- Hf2Au in I4/mmm, r2SCAN structure: r2SCAN with spin–orbit coupling ballistic conductance per area (across the (001) plane) 0.271 ×10¹⁵ S/m², ballistic conductance per area (across the (100) plane) 0.357 ×10¹⁵ S/m², ballistic conductance per area (across the (110) plane) 0.382 ×10¹⁵ S/m², ballistic conductance per area (across the (101) plane) 0.351 ×10¹⁵ S/m², ballistic conductance per area (across the (111) plane) 0.378 ×10¹⁵ S/m²
- Ge3NiY in No. 65, r2SCAN-relaxed structure, a < c < b: DFT (r2SCAN) ballistic conductance per area (across the (001) plane) 0.415 ×10¹⁵ S/m², ballistic conductance per area (across the (100) plane) 0.448 ×10¹⁵ S/m², ballistic conductance per area (across the (010) plane) 0.197 ×10¹⁵ S/m², ballistic conductance per area (across the (110) plane) 0.441 ×10¹⁵ S/m², ballistic conductance per area (across the (101) plane) 0.400 ×10¹⁵ S/m², ballistic conductance per area (across the (011) plane) 0.409 ×10¹⁵ S/m²